Calculated properties

crystal, space group, case, theory, surface energy [J/m2]
Ca2PtInGaAs3, P-6m2, (10-11) surface, r2SCAN+rVV10, 0.99